Simulation summary

crystal & space group & case & method & remark & result \\
\hline
the gas-phase dissociative ionization e⁻ + TiCp(NH2) → Ti(NH2)⁺ + Cp + 2 e⁻ & - & - & r2SCAN-D4//ωB97X-D3(BJ) & not checked against measurements & thermochemical threshold energy at 0 K 10.64 eV \\
amorphous SiO2 with 4.1 OH per nm² & - & reaction C11H19O2* + H2 → Hthd + H* at a full inhibitor layer of 2,2,6,6-tetramethyl-3,5-heptanedione (enol) (bound by Hthd + OH* → C11H19O2* + H2O; 1.4 per nm²), 1.45 nm² cell, gas at 10 Pa & transition-state theory on optB88-vdW//r2SCAN+rVV10 & r2SCAN+rVV10 missed its lab check on layers' densities and losses; one patch of a glass that a learned potential made; the loss may only thin the layer; the reference surface relaxed to a lower form; the slab has a lower form & log10 of the net rate per site in s⁻¹, ignoring competing reactions (150 °C) -20.7; log10 of the net rate per site in s⁻¹, ignoring competing reactions (250 °C) -16.3; log10 of the net rate per site in s⁻¹, ignoring competing reactions (350 °C) -13.3; log10 of the net rate per site in s⁻¹, ignoring competing reactions (450 °C) -11.2 \\
interstitial O at the coincidence interface of RuAl(110) with Si-terminated 3C-SiC(111) & - & most favorable segregation site, 1 solute per 1.64 nm², supercell with 13:20 surface cells, rotation angle 16.1°, in-plane strains in SiC of 0.8% and -1.3% & DFT (r2SCAN) & an idealized interface, with no sites tried inside the SiC & shortest O-Si distance from the solute 1.65 Å; shortest O-Al distance from the solute 1.76 Å; shortest O-Ru distance from the solute 2.12 Å; Bader charge of the O solute -1.57 e; Hirshfeld magnetic moment of the O solute 0.00 μB; Voronoi volume of the O solute 10.5 Å³ \\
baddeleyite (ZrO$_2$) & - & Zn$_\text{Zr}$, charge state -2, free-carrier scattering neglected, defect concentration 1 × 10²⁰ cm⁻³, directionally averaged & PBEsol (partly with r2SCAN force constants) + T-matrix and Boltzmann transport & the same calculation in r2SCAN missed its lab check on dopants that give free carriers; the defect's scattering is probably a little low; the host's anharmonic force constants fit less well than usual & lattice thermal conductivity at 300 K (free paths limited by boundaries to 20 nm) 4.40 W/(m K); lattice thermal conductivity at 300 K (free paths limited by boundaries to 100 nm) 6.03 W/(m K); lattice thermal conductivity at 300 K (free paths limited by boundaries to 1000 nm) 7.73 W/(m K) \\
hcp Ru(0001) / D022 Al3Ti(112) junction & - & stacking from bottom to top, 13:3 coincidence cell, strain ≤ 2%, close-packed rows rotated by 21° from one crystal to the next & r2SCAN + Landauer transport & this method missed its lab check on sharp joins of pure metals; an idealized interface; it has moments that may be an artifact & specific resistance 1.62 fΩ m²; mean electron reflection probability (incident from the lower Ru) 79.6 %; mean electron reflection probability (incident from the upper Al3Ti) 32.8 %; Landauer conductance per area 0.3460 ×10¹⁵ S/m² \\
HfZrO$_4$ & #7 & Mg$_\text{Hf}$, spin-polarized, total moment 1 μB at charge state +1 and 0 μB at charge state 0, not the lowest-energy structure but a metastable one at charge state 0 & HISS & the same atoms are lower as another defect; such values missed their lab check & emission width at 0 K (electron capture at charge +1) 0.63 eV \\
amorphous In$_2$O$_3$ (a-In$_2$O$_3$) & - & O atom (bonded to 3 In; 2.58 Å from the defect) at interstitial H (charge -1; as H on metal; nearest metals In at 2.0 Å, In at 2.0 Å, In at 2.6 Å, In at 2.8 Å and In at 3.4 Å) & DFT (r2SCAN) & such values missed their lab check; a learned potential made the glass; usually not the lowest form at this charge & quadrupole coupling C_Q of ¹⁷O 4.96 MHz; field-gradient asymmetry η 0.56 \\
pair of bare Rh(111) and, as its reference, amorphous SiO$_2$ with 4.1 OH/nm² & - & initial uptake of HfCl4 with no inhibitor, precursor partial pressure 10 Pa & transition-state theory on optB88-vdW//r2SCAN+rVV10 (no better than guessing on published processes) & r2SCAN+rVV10 missed its lab check on sticking probabilities; first steps on ideal surfaces, not a film's selectivity; one patch of a glass that a learned potential made; the limits are for a further step that takes 1 s or no time; the slab has a lower form; this approach missed its lab check on selectivity; uptake on Rh(111) may be too high & lower limit of log10 of the uptake rate on Rh(111) over that on SiO2 (350 °C) -1.3; upper limit of log10 of the uptake rate on Rh(111) over that on SiO2 (350 °C) 0.1 \\
GeSi$_3$ & #115 & Ag$_\text{i}$, chemically ordered alloy & DD-RSH-CAM & a lower state may be missing; this method missed its lab check & highest stable charge 1 e; lowest stable charge 0.00 e \\
Hf$_3$Nb$_2$Ga$_3$ & #193 & r2SCAN-relaxed structure & HSE06 + Boltzmann transport with a constant mean free path & not checked against measurements & transverse orbital magnetoresistance Δρ/ρ (averaged over three axes, with field times mean free path at 100 T nm) 2.8 %; transverse orbital magnetoresistance Δρ/ρ (averaged over three axes, with field times mean free path at 1000 T nm) 55 %; longitudinal orbital magnetoresistance Δρ/ρ (averaged over three axes, with field times mean free path at 100 T nm) 1.3 %; longitudinal orbital magnetoresistance Δρ/ρ (averaged over three axes, with field times mean free path at 1000 T nm) 20 % \\
gas-phase ion-pair formation e⁻ + GaCl(NEt2) → Ga(NEt2)⁺ + Cl⁻ + e⁻ & - & - & B2GP-PLYP-D3(BJ)//ωB97X-D3(BJ) & not checked against measurements & thermochemical threshold energy at 0 K 6.22 eV \\
reaction 3 Rh(C2H4)2Cp(g) + 4 SiH3N(CH3)2(g) → Rh3Si4(s) + 3 CpH(g) + 4 CH3NCH2(g) + 6 C2H4(g) + 13/2 H2(g) & - & - & rev-vdW-DF2 & this method missed its lab check, putting depositions too far uphill & electronic reaction energy 1.23 eV; reaction free energy with each gas at 1 bar (200 °C) -7.89 eV; reaction free energy with each gas at 1 bar (300 °C) -9.57 eV; reaction free energy with each gas at 1 bar (400 °C) -11.24 eV \\